First-principles data

[r2SCAN] Sc5HfRh6 (space group Cmmm): ρ × λ (worst axis) = 13.7 ×10⁻¹⁶ Ω m²
[HSE06] BaBeHP (space group P3m1): theoretical lowest direct bandgap = 2.77 eV, bandgap calculated with spin–orbit coupling (SOC) = 2.07 eV
[r2SCAN] Zr3Ni4Al2 (space group C2/m): Bader volume averaged over Zr sites = 14.9 Å^3, Bader volume averaged over Ni sites = 19.3 Å^3, Bader volume averaged over Al sites = 9.2 Å^3
[r²SCAN+rVV10] Sb5O7I (space group P-62c): energy above hull (E_hull) = 11 meV/atom, atomisation energy per atom = 4.06 eV per atom, density ρ = 5.62 g/cm^3, DFT+SOC formation energy = -1.325 eV per atom; vs lab value: Sb5O7I (phase not stated): density = 5.55 g/cm³
[r²SCAN+rVV10] NaPaRb2Te4 (space group P2/m): Vzz(Na) = 0.177 ×10²¹ V/m², EFG asymmetry parameter η at the Na site = 0.55, unsigned quadrupole coupling constant (QCC) of Na = 0.446 MHz, highest Na NQR frequency = 0.234 MHz, Vzz(Pa) = -24.2 ×10²¹ V/m², EFG asymmetry parameter η at the Pa site = 0.61
[r2SCAN] O2PTi3 (space group P-3m1): elastic shear modulus = 79.2 GPa, Young modulus = 205 GPa, transverse contraction ratio = 0.29, density ρ = 4.91 g/cm^3, K = 163 GPa, A^U = 1.1
[r2SCAN] Pd2SbSc (space group I4/mmm): real part of the dielectric constant at a wavelength of 633 nm = 0.95, imaginary part of the relative permittivity at 633 nm = 25
[r²SCAN+rVV10] C8H4MnO4 (space group P2/c): hole effective mass at 15° from the normal to the ab plane = 20 m0, m* of holes at 15° from the a-axis = 32 m0